First-principles data

B₄GaP₂Sb₃ (space group R3m, #160) by r2SCAN → ΔEf 0.2 eV/atom
Ge₃Pd₂Pt₄ (space group Amm2, #38), -1% uniaxial strain along [010] by r2SCAN → longest center-to-vertex distance in the Ge coordination polyhedron 2.826 Å, mean transverse normal strain 0.427 %
LiCuSe (space group P63/mmc) by PBE0-1/3 → theoretical band gap 2.8 eV
Hf₂N₃Na (space group P3̄m1, #164) by DD-PBE0 → theoretical band gap 2.9 eV
CoFe₃Ni₈ (space group Cmmm, #65), +0.5% biaxial strain in the (001) plane by mBEEF → magnetic moment 1.4 μB/atom
CoPd₂ (space group Immm, #71), +2.25% biaxial strain in the (001) plane by PBEsol (remark: doubtful) → E(ε) − E(0) 13.51 meV per atom
Co₂Ni₃Pt₂ (space group R3m, #160) by PBEsol → magnetic moment 0.9 μB/atom
Ag₆AsAu₂ (space group Immm, #71), on the lattice of Au2Ag6Sb by WC (remark: doubtful) → average DOS within approximately ±0.2 eV of the Fermi level 0.333 states/eV per atom
N₆S₂TeZr₆ (space group P3̄1m, #162) by HSE06 → elastic tensor component C33 264.9 GPa, elastic tensor component C44 95.30 GPa, isotropic Poisson ratio (VRH) 0.279, longitudinal sound velocity vl (polycrystalline) 6.740 km s⁻¹, transverse wave speed cT in a polycrystalline solid 3.732 km s⁻¹, elastic Debye temperature θD 499.7 K
InMnRh₂ (space group P4/mmm, #123), -2% biaxial strain in the (001) plane by optB86b-vdW → cell volume per atom 15 Å^3/atom
SSe₂ (space group P2₁, #4), at 2 GPa by LDA → mh* (harmonic average over directions) 0.732 mₑ
zinc blende GaSb by HSE06 → theoretical smallest direct gap 0.620 eV [lab value: band gap = 0.67 eV (298 K)]